gaseous Ni(EtCp)(HCOO) / ωB97M-V//ωB97X-D3(BJ) (remark: the singlet is spin-contaminated, so the true gap may be twice this) / energy of the singlet relative to the triplet: 27.7 kJ/mol
gaseous RhH(OH)Cl3 / PBE0-D3(BJ)//ωB97X-D3(BJ) (remark: a species has a lower, rearranged form) / energy of the singlet relative to the triplet: 22.4 kJ/mol
gaseous RuH2Cl2 / ωB97M-V//ωB97X-D3(BJ) (remark: the singlet is spin-contaminated, so the true gap may be twice this) / energy of the singlet relative to the triplet: 35.6 kJ/mol
gaseous Mo(CH3O)CpCl2 / PW6B95-D3(BJ)//ωB97X-D3(BJ) / energy of the singlet relative to the triplet: 13.4 kJ/mol